Computed values

Within HSE06, the (112̄0) facet of KYO₂ [P6₃/mmc] (film 3.4 angstroms in thickness) is found to have a theoretical band gap of 3.7 eV.
Within r2SCAN, Ag₄ZnCdSi₂S₄Se₄ [P1] is found to have a formation energy from the elements of -0.5 eV atom⁻¹.
Within PBEsol, Mg₂PbSnTe₄ [P2/m] is found to have a bulk modulus B of 48 GPa.
ScRh₄Ga₃ [R3̄m] was studied in r²SCAN+SOC, where its theoretical band gap equals 0.0 eV.
Rh8AlGa7 [R3] was studied in PBEsol, where its formation energy from the elements equals -0.7 eV atom⁻¹.
Within r²SCAN+SOC, the (001) surface of Hf5Ru6Sn [Immm] (20.4 Å film) is found to have a mean density of states in a window of roughly ±0.2 eV centred on E_F of 0.342 states/eV per atom.
Within PBEsol, BaAgSi [P2₁3] (remark: without LO-TO splitting) is found to have a highest-frequency Γ mode without LO–TO splitting of 299 1/cm.
Within PBEsol, Te substituting for Zn (Te_Zn) in chalcopyrite zinc tin arsenide [I4̄2d] (1 in every 8 substituted) (remark: doubtful) is found to have a substitutional energy of 2.9 eV.
The (112̄0) facet of SrNbO₃ [R3̄c] (film 5.7 angstroms in thickness) was studied in r2SCAN, where its mean distance to the closest neighbouring atom equals 2.035 angstrom, its film thickness measured between the outermost atomic centers equals 4.905 angstrom and its shortest interatomic contact equals 1.856 angstrom.
Within AM05, a neutral Ir interstitial (Irᵢ) in YIr₆Ge₃Si [P6̄m2] (33-atom cell, μ_i = μ_i(pure element)) (remark: doubtful: it includes the strain energy of another functional's geometry) is found to have a ΔE_f of 3.8 eV.
Within r²SCAN+SOC, the (112̄0) facet of Zr₂WVC₄ [R3m] (film 6.3 angstroms in thickness) is found to have a work function of 3.6 eV.
Within PBEsol+DMFT, a (001) film of LaPd4Sn6 (about 10 Å thick (on the ordered crystal's own axes), with Pb for the outermost Sn) is found to have a largest persistent d-electron local moment in the paramagnet of 0.000 Bohr magnetons, a maximum equal-time d-shell moment of 0.702 Bohr magnetons and a m*/m_band of 1.007.
Neutral Ru on the W site (Ru_W) in Ta₂WRu [Fm3̄m] (supercell size: 32 atoms) was studied in r2SCAN, where its mean density of states in a window of roughly ±0.4 eV centred on E_F equals 0.442 states/eV per atom.
Neutral Ru on the Zn site (Ru_Zn) in VRu₂Zn [Fm3̄m] (32-atom cell, μ_i = μ_i(pure element)) was studied in PBEsol, where its ΔE_f equals 0.9 eV.
Within PBEsol+DMFT, Ni8Au [I4/mmm] is found to have a largest persistent d-electron local moment in the paramagnet of 0.337 Bohr magnetons and a maximum equal-time d-shell moment of 1.036 Bohr magnetons.
Sc₃GeTe₂ [C2/c] was studied in PET-OMat-S (machine-learned potential) (remark: without LO-TO splitting), where its highest-frequency Γ mode without LO–TO splitting equals 226 1/cm.
Within r2SCAN, HfWSi2C4 [P3m1] is found to have a formation energy from the elements of 0.0 eV atom⁻¹.
Within DD-r²SCANH, Se substituting for Be (Se_Be) in wurtzite beryllium oxide (1 in every 36 substituted) is found to have a theoretical HOMO-LUMO energy gap ΔE_HL of 5.028 eV.
The (101̄0) facet of KSrBi [P6₃/mmc] (film 5.1 angstroms in thickness) was studied in r2SCAN, where its theoretical band gap equals 0.0 eV.
Within PBEsol+DMFT, Pd₂BiTe₃ [P3̄m1] is found to have a largest persistent d-electron local moment in the paramagnet of 0.052 Bohr magnetons and a maximum equal-time d-shell moment of 0.787 Bohr magnetons.
Within r2SCAN, As substituting for O (As_O) (next to 1 V) in iron vanadate [Imma] (1 in every 16 substituted) is found to have a cell length a of 5.900 angstrom, a cell parameter along the b axis of 6.452 angstrom, a c-axis lattice parameter of 6.768 angstrom, a d_avg (doped site to nearest atom) of 1.767 angstrom and a change in average atomic volume of 3.938 %.
The (100) surface of Ag7In3 [C2/m] (14.6 Å film) was studied in HSE06 (remark: doubtful), where its mean density of states in a window of roughly ±0.2 eV centred on E_F equals 0.301 states/eV per atom.
The (010) facet of MgCd₃S₃Se [Cm] (film 6.2 angstroms in thickness) was studied in HSE06, where its γ_surf equals 0.4 J/m².
Within optPBE-vdW, the (100) facet of CdZnSe₂ [Pmn2₁] (film 6.2 angstroms in thickness) is found to have an electron affinity χ of 4.3 eV.
Within PBEsol+D3(BJ), the (001) surface of LaAl3O6 [C2/c] (10.9 Å film) is found to have an electron affinity χ of 2.2 eV.
Pt substituting for Ni (Pt_Ni) in MnNiP [P6̄2m] (x_Pt = 11.1%) was studied in LDA, where its mean density of states in a window of roughly ±0.4 eV centred on E_F equals 0.673 states/eV per atom, its spin polarization P close to the Fermi level equals -45.05 %, its net magnetic moment of the simulation cell (spin only) equals 19.96 Bohr magnetons and its highest spin moment of any atom equals 2.445 Bohr magnetons.
A neutral In interstitial (Inᵢ) in In₅As₄Sb [Cm] (30-atom cell, μ_i = μ_i(pure element)) was studied in rev-vdW-DF2 (remark: doubtful: it includes the strain energy of another functional's geometry), where its ΔE_f equals 2.1 eV.
Within LDA, W substituting for Mg (W_Mg) in magnesium cyanamide [R3̄m] (1 in every 13 substituted) is found to have a net magnetic moment of the simulation cell (spin only) of 1.997 Bohr magnetons and a highest spin moment of any atom of 1.411 Bohr magnetons.
Within r²SCAN+SOC, Ga substituting for In (Ga_In) (7-fold site) in Sr₃Au₂In₇ [C2/m] (1 in every 21 substituted) (remark: doubtful: it includes the strain energy of another functional's geometry) is found to have a substitutional energy of 0.1 eV.
Mg₄HfZrPb₂ [P4/mmm] was studied in rev-vdW-DF2, where its mean density of states in a window of roughly ±0.4 eV centred on E_F equals 0.509 states/eV per atom.
Within r2SCAN, the (100) facet of Pd₂In₃ [P4/mbm] (film 10.9 angstroms in thickness) is found to have a mean distance to the closest neighbouring atom of 2.704 angstrom, a film thickness measured between the outermost atomic centers of 9.688 angstrom and a shortest interatomic contact of 2.672 angstrom.
Within HISS, Pb substituting for Sc in a sheet of Sc2Se3 (1 in 14) (remark: doubtful) is found to have an electron affinity χ of 6.1 eV.